At the B2GP-PLYP-D3(BJ)//ωB97X-D3(BJ) level, CoCl₂⁺ formation from gas-phase CoCl₃ (e⁻ + CoCl₃ → CoCl₂⁺ + Cl + 2e⁻) (remark: not checked against measurements) shows a thermochemical onset at 0 K of 12.27 eV.

At the CCSD(T)//ωB97X-D3(BJ) level, CHCl⁺ formation from gas-phase CH₂Cl (e⁻ + CH₂Cl → CHCl⁺ + H + 2e⁻) (remark: not checked against measurements) shows a thermochemical onset at 0 K of 13.45 eV.

According to B2GP-PLYP-D3(BJ)//ωB97X-D3(BJ), the dipolar dissociation (DD) channel e⁻ + Ir(PF₃)₄ → [PF₃]⁻ + [Ir(PF₃)₃]⁺ + e⁻ (gas phase) (remark: not checked against measurements) has a thermochemical onset at 0 K of 9.70 eV.

According to PBE0-D3(BJ)//ωB97X-D3(BJ), the ionizing electron–SiCl(OH)₃ collision in the gas phase that yields the SiCl(OH)₂ cation, a neutral OH fragment and 2 free electrons (remark: not checked against measurements) has a thermochemical onset at 0 K of 12.76 eV.

At the CCSD(T)//ωB97X-D3(BJ) level, Ge(SiH₃)₂⁻ formation from gaseous Ge(SiH₃)₃ by electron-induced dipolar dissociation with loss of SiH₃⁺ (remark: not checked against measurements) shows a thermochemical onset at 0 K of 8.47 eV.

At the r2SCAN-D4//ωB97X-D3(BJ) level, the dipolar dissociation (DD) channel e⁻ + TiClI → Cl⁻ + [TiI]⁺ + e⁻ (gas phase) (remark: not checked against measurements) shows a thermochemical onset at 0 K of 8.30 eV.

According to r2SCAN-D4//ωB97X-D3(BJ), the gas-phase ion-pair formation e⁻ + RhCl2Br → RhClBr⁺ + Cl⁻ + e⁻ (remark: not checked against measurements; a ground state's spin is unsure) has a thermochemical onset at 0 K of 8.42 eV.

According to ωB97M-V//ωB97X-D3(BJ), the gas-phase dissociative ionization e⁻ + SiCl2(NEt2) → SiCl2 + NEt2⁺ (rearranged) + 2 e⁻ (remark: not checked against measurements) has a thermochemical onset at 0 K of 7.19 eV.

At the ωB97M-V//ωB97X-D3(BJ) level, the gas-phase dissociative electron attachment e⁻ + GeMe3(OSiMe3) → GeMe2(OSiMe3)⁻ + CH3 (remark: not checked against measurements) shows a thermochemical onset at 0 K of 1.71 eV.

According to PBE0-D3(BJ)//ωB97X-D3(BJ), MoO⁺ formation from gas-phase MoOCl (e⁻ + MoOCl → MoO⁺ + Cl + 2e⁻) (remark: not checked against measurements; a ground state's spin is unsure) has a thermochemical onset at 0 K of 12.29 eV.

At the B2GP-PLYP-D3(BJ)//ωB97X-D3(BJ) level, dissociative electron attachment to gas-phase ICN yielding I⁻ and CN (parent molecule: cyanogen iodide) (remark: not checked against measurements) shows a thermochemical onset at 0 K of 0.53 eV.

According to CCSD(T)//ωB97X-D3(BJ), the F⁻ + Pb channel in DEA to gaseous PbF (remark: not checked against measurements; an atom's spin-orbit lowering may be too small) has a thermochemical onset at 0 K of 0.77 eV.